Calculated properties

At the r²SCAN+rVV10 level, a Si atom (bonded to H and 3 Cl, and to N of the surface) of intact adsorbed SiHCl3 on (2×1)-reconstructed Si(100) surface with one Si–NH2 and one Si–H per dimer, all Si–NH2 on the same side of the row (surface concentration Γ = 0.85 nm⁻²) shows a silicon–hydrogen bond length of 1.48 angstrom, a shortest Si-Cl bond distance of 2.07 angstrom, a d_max(Si–Cl) of 2.16 angstrom, a Si–N bond length to the surface of 2.06 angstrom and a z coordinate relative to the highest non-hydrogen atom of the slab without adsorbate of 1.3 angstrom.

According to r²SCAN+rVV10, a Si atom (in H4NSi3; bonded to 2 H and N, and to Ru of the surface) of reacted trisilylamine (split into H4NSi3 (on Al and Ru) and 5 × H (on Ru)) on clean RuAl(110) (surface concentration Γ = 1.00 nm⁻²) (remark: other products may be lower) has a silicon–hydrogen bond length of 1.49 angstrom, a silicon–nitrogen bond length of 1.77 angstrom, a Si–Ru bond length to the surface of 2.42 angstrom and a z coordinate relative to the highest non-hydrogen atom of the slab without adsorbate of 2.3 angstrom.

At the r²SCAN+rVV10 level, a Si atom (bonded to 2 H and 2 I) of intact adsorbed SiH2I2 on clean (001) face of TiSi2 in the C54 structure (surface concentration Γ = 0.64 nm⁻²) (remark: the thin slab distorts; the surface is metastable, as it has a lower form; at best metastable, as a reacted form is lower) shows a silicon–hydrogen bond length of 1.48 angstrom, a silicon–iodine bond length of 2.50 angstrom and a z coordinate relative to the highest non-hydrogen atom of the slab without adsorbate of 3.6 angstrom.

At the r²SCAN+rVV10 level, a Si atom (bonded to 2 H, and to Co and Si of the surface) of intact adsorbed SiH2 on (111)-oriented CoSi2 with a bare surface ending in the atomic planes Si, Co, Si (surface concentration Γ = 0.91 nm⁻²) shows a silicon–hydrogen bond length of 1.49 angstrom, a Si–Co bond length to the surface of 2.26 angstrom, a Si–Si(surface) bond distance of 2.37 angstrom and a z coordinate relative to the highest non-hydrogen atom of the slab without adsorbate of 1.6 angstrom.

According to r²SCAN+rVV10, a Si atom (in C4H12N2Si; bonded to H and 2 N, and to O of the surface) of the adsorbed product of the step O-SiH(NMe2)2* + H → O-SiH(NMe2)(NMeCH2)* + H2 (earlier: SiH(NMe2)3 binds at O-H and loses NMe2 as HNMe2) on SiO2(101) (α-cristobalite, single SiOH: 4.9 nm⁻²) (surface concentration Γ = 0.61 nm⁻²) (remark: the product may have lower forms) has a silicon–hydrogen bond length of 1.48 angstrom, a shortest Si-N bond distance of 1.69 angstrom, a d_max(Si–N) of 1.74 angstrom, a Si–O bond length to the surface of 1.64 angstrom and a z coordinate relative to the highest non-hydrogen atom of the slab without adsorbate of 1.6 angstrom.

At the r²SCAN+rVV10 level, a Si atom (bonded to H and 3 C) of intact adsorbed SiHMe3 on (0001) face of ruthenium with 25% of its hcp hollows filled by oxygen in a 2×2 superstructure (surface concentration Γ = 0.99 nm⁻²) (remark: at best metastable, as a reacted form is lower) shows a silicon–hydrogen bond length of 1.55 angstrom, a shortest Si-C bond distance of 1.85 angstrom, a d_max(Si–C) of 1.86 angstrom and a z coordinate relative to the highest non-hydrogen atom of the slab without adsorbate of 2.0 angstrom.

At the r²SCAN+rVV10 level, a Si atom (bonded to 2 H, and to 3 Mo of the surface) of intact adsorbed Si2H6 on half-monolayer (2×1) phase of O in triply coordinated sites on Mo(110) (surface concentration Γ = 0.89 nm⁻²) (remark: partly dissociated, with a bond stretched by over 18%) shows a silicon–hydrogen bond length of 1.49 angstrom, a shortest adsorbate–surface Si–Mo distance of 2.56 angstrom, a longest Si–Mo bond length to the surface of 3.00 angstrom and a z coordinate relative to the highest non-hydrogen atom of the slab without adsorbate of 1.1 angstrom.

At the r²SCAN+rVV10 level, a Si atom (in Cl2HSi; bonded to H and 2 Cl, and to O of the surface) of reacted SiHCl3 (split into Cl2HSi (on Al and O) and Cl (on Al)) on clean α-Al2O3(0001) (surface concentration Γ = 0.73 nm⁻²) (remark: other products may be lower) shows a silicon–hydrogen bond length of 1.46 angstrom, a shortest Si-Cl bond distance of 2.14 angstrom, a d_max(Si–Cl) of 2.15 angstrom, a Si–O bond length to the surface of 1.58 angstrom and a z coordinate relative to the highest non-hydrogen atom of the slab without adsorbate of 2.3 angstrom.

According to r²SCAN+rVV10, a Si atom (bonded to H and Cl, and to 2 Ni of the surface) of intact adsorbed SiH3Cl on clean NiAl(110) (surface concentration Γ = 1.08 nm⁻²) (remark: partly dissociated, with a bond stretched by over 18%; at best metastable, as a reacted form is lower) has a silicon–hydrogen bond length of 1.48 angstrom, a silicon–chlorine bond length of 2.10 angstrom, a Si–Ni bond length to the surface of 2.27 angstrom and a z coordinate relative to the highest non-hydrogen atom of the slab without adsorbate of 1.8 angstrom.

According to HSE06 at r²SCAN's lattice, Si on Hf's site next to interstitial H in monoclinic HfO2 [P21/c] (charge -1, C1 symmetry) has a length of the defect's Si-H bond of 1.401 angstrom.

According to r²SCAN+rVV10, a Si atom (in Cl2HSi; bonded to H and 2 Cl, and to Si of the surface) of reacted SiHCl3 (split into Cl2HSi (on Ni and Si) and Cl (on Si)) on clean NiSi(010) (Pnma setting, b the shortest axis) (surface concentration Γ = 0.89 nm⁻²) (remark: the thin slab distorts; the surface is metastable, as it has a lower form; other products may be lower) has a silicon–hydrogen bond length of 1.48 angstrom, a shortest Si-Cl bond distance of 2.06 angstrom, a d_max(Si–Cl) of 2.14 angstrom, a Si–Si(surface) bond distance of 2.31 angstrom and a z coordinate relative to the highest non-hydrogen atom of the slab without adsorbate of 2.3 angstrom.

At the r²SCAN+rVV10 level, a Si atom (bonded to H and 3 N) of intact adsorbed SiH(NMe2)3 on bare Ir(111) (coverage 0.98 per nm²) (remark: at best metastable, as a reacted form is lower) shows a silicon–hydrogen bond length of 1.65 angstrom, a silicon–nitrogen bond length of 1.69 angstrom and a z coordinate relative to the highest non-hydrogen atom of the slab without adsorbate of 3.4 angstrom.